DFT results

formula  symmetry  method  result
Ge2IrNi5  Pbam  DFT (r2SCAN)  resistivity × MFP, worst axis 26.9 ×10⁻¹⁶ Ω m²; spin polarization of the current -11 %
Cu3Ga4PtSr2  P-4m2  DFT (r2SCAN)  resistivity × MFP, worst axis 29.0 ×10⁻¹⁶ Ω m²
CoGa5Y  P4/mmm  DFT (r2SCAN)  resistivity × MFP, worst axis 27.6 ×10⁻¹⁶ Ω m²
CoIrRh2  I4/mmm  DFT (r2SCAN)  resistivity × MFP, worst axis 10.9 ×10⁻¹⁶ Ω m²
Al2Au3Mg3  P6_3/mcm  DFT (r2SCAN)  resistivity × MFP, worst axis 16.3 ×10⁻¹⁶ Ω m²
Fr3Os2O8  R-3m  DFT (r2SCAN)  resistivity × MFP, worst axis 142 ×10⁻¹⁶ Ω m²; spin polarization of the current 100 %
In4PdZr5  P4/mmm  DFT (r2SCAN)  resistivity × MFP, worst axis 26.0 ×10⁻¹⁶ Ω m²
B2MgNi5  Immm  DFT (r2SCAN)  resistivity × MFP, worst axis 15.9 ×10⁻¹⁶ Ω m²
La4Rh  Pm  DFT (r2SCAN)  resistivity × MFP, worst axis 38.2 ×10⁻¹⁶ Ω m²; spin polarization of the current 3 %
CrIrNi14  Amm2  DFT (r2SCAN)  resistivity × MFP, worst axis 11.8 ×10⁻¹⁶ Ω m²; spin polarization of the current 36 %
Ti5Ru4Au  P4/mmm  DFT (r2SCAN)  resistivity × MFP, worst axis 31.1 ×10⁻¹⁶ Ω m²
Cu2AuGe4  C2/m  DFT (r2SCAN)  resistivity × MFP, worst axis 10.6 ×10⁻¹⁶ Ω m²
AgGaY  C2/m  DFT (r2SCAN)  resistivity × MFP, worst axis 26.4 ×10⁻¹⁶ Ω m²
Ca3Ni2Sn3  C2/m  DFT (r2SCAN)  resistivity × MFP, worst axis 28.2 ×10⁻¹⁶ Ω m²
Ag6Zn  R-3m  DFT (r2SCAN)  resistivity × MFP, worst axis 9.76 ×10⁻¹⁶ Ω m²
La3MgO  Cmmm  r²SCAN+rVV10  resistivity × MFP, worst axis 24.5 ×10⁻¹⁶ Ω m²